First-principles data

* two-step (EtCp)2MoH2–O2 sequence for thermal ALD of Mo on Mo(110), doses: 10 Pa for 2 s then 100 Pa for 10 s, with 5 s purges: a mean-field microkinetic model on optB88-vdW//rev-vdW-DF2 (worse than guessing on published processes) (remark: this model missed its lab check; the precursor already loosens a ligand as it lands; the model has no sink for the precursor's carbon, so any that stays limits growth; saturation is unsure, as dense layers rebuild the surface; self-limited growth, with solid MoO2 favoured) net Mo growth per cycle (400 °C) 1.1 atoms/nm²